Computed values

Task: estimate the PBEsol on r2SCAN+rVV10 geometries result for a free-standing (001) film of 6 cation layers cut from monoclinic (P21/c) ZrO2 (2×1 cell, bare, doped with 1 Ba for Zr and 1 O vacancy per 54 Å² cell, dopants in the second cation layer) (remark: the same calculation in r2SCAN+rVV10 missed its lab check; includes a lasting rearrangement of the host; the doped film is only metastable with the dopants in the middle).
Answer: barium segregation energy from the film interior, negative if favorable -0.801 eV per Ba